First-principles data

Ba3Co4Si16 (I4/mmm) by DFT (r2SCAN) → plasma frequency 2.90 eV, Fermi velocity vF (rms) 3.07 ×10⁵ m/s, product of resistivity and mean free path 19.6 ×10⁻¹⁶ Ω m², plasma frequency along the direction where it is lowest 2.71 eV, ħω_p (max) 3.00 eV, product of resistivity and electron mean free path along the most favourable axis 18.6 ×10⁻¹⁶ Ω m²